compound, case, theory, remark, result
free-standing (100) slab of monoclinic (P21/c) ZrO2 with 6 cation layers, with 2 NH3 taken up on each face per 28 Å² cell, PBEsol on r²SCAN+rVV10 geometries, not checked against measurements, "surface energy (mean of both faces, relative to the crystal and free NH3 at 0 K) 0.33 J/m2; energy relative to the bulk monoclinic (P21/c) phase and free NH3 at 0 K 95.0 meV per cation; energy change from the bare film (per NH3 taken up, negative if favorable) -1.095 eV"
"slab model of the orthorhombic Pca21 HfO2 (010) surface (free-standing, 6 cation layers)", "polar axis c, at -3% biaxial strain, bare", LDA on r²SCAN+rVV10 geometries, not checked against measurements, "surface energy (mean of both faces, relative to the equally strained crystal) 2.34 J/m2; energy relative to the bulk monoclinic (P21/c) phase without strain 691.2 meV per cation; energy of the equally strained crystal that it was cut from relative to the bulk monoclinic (P21/c) phase without strain 88.7 meV per cation; magnitude of the difference between its faces' vacuum levels 0.00 eV"